Crystal; Symmetry; Theory; Net magnetic moment [μB/atom]; experimental value
tau-Hf3Ni20B6; -; DFT-r2SCAN; 0.0; -
lithium hexafluoroferrate; R-3, #148; DFT-r2SCAN; 0.0; -
La2Be2O5; C2/c; DFT-r2SCAN; 0.0; -
Li2MgSn; Fm-3m, #225; DFT-r2SCAN; 0.0; -
LiMnCrF6; P4_2nm, #102; DFT-r2SCAN; 0.0; LiMnCrF6 (phase not stated): saturation moment per atom 0.456 μB (4.2 K)
NiCoO(PO4); Imma, #74; DFT-r2SCAN; 0.0; -
cesium tribromide; Pnma, #62; r2SCAN+rVV10; 0.0; -
Rb2RhF6; P-3m1, #164; DFT-r2SCAN; 0.0; -
MgPt(OH)6; R3, #146; r2SCAN+D3; 0.0; -
KMoReO6; P4mm, #99; DFT-r2SCAN; 0.0; -
CuFe(CN)3; P-1, #2; DFT-r2SCAN; 0.0; -
V3Cr2OsSi2; C2, #5; DFT-r2SCAN; 0.1; -
technetium trichloride; R-3c, #167; DFT-r2SCAN; 0.0; -
PaO2Cl; P6_3/mmc, #194; r2SCAN+rVV10; 0.0; -
beryllium tetrafluoroborate; Cc, #9; DFT-r2SCAN; 0.0; -
YMoIBr5; F222, #22; r2SCAN+rVV10; 0.0; -
NaCuHfSe3; Pnma, #62; r2SCAN+rVV10; 0.0; -
LuCu5S4; C2/m; DFT-r2SCAN; 0.0; -
CdAuI3; I4_122, #98; DFT-PBE; 0.0; -
LiMnAuAl; F-43m, #216; DFT-r2SCAN; 1.0; -
Na2Hg2Te3; I213; HSE06+D3; 0.0; -
BaPb; P4/mmm, #123; DFT-PBE; 0.0; -
TaVTc2; Fm-3m, #225; DFT-r2SCAN; 0.0; -
Bi2Mn3Se6; C222, #21; r2SCAN+rVV10; 0.5; -
LaMg2Ni; Cmcm; DFT-r2SCAN; 0.0; -
Sc2Mn3Rh; R-3m; DFT-r2SCAN; 0.4; -
Mn2CrI4Br3; R-3m, #166; r2SCAN+rVV10; 1.3; -
Li2TiTeO6; R3, #146; DFT-r2SCAN; 0.0; -
LiSrC2N; P1, #1; DFT-r2SCAN; 0.0; -
YBiTeI; R-3m, #166; r2SCAN+rVV10; 0.0; -
Li4CoFe3O8; C2/m, #12; r2SCAN+U; 1.2; -
HfFeGe; P-62m, #189; DFT-r2SCAN; 0.0; -